First-principles data

Formula, Space group, Method, Nearest neighbours (Ge–Se) [Å], Nearest neighbours (Hg–Se) [Å], Nearest neighbours (Eu–Se) [Å]
EuHgGeSe₄, #40, r2SCAN+rVV10, 2.34, 2.57, 3.10